Simulation summary

* Li3C2I (R3m): r²SCAN magnetic moment 0.0 μB/atom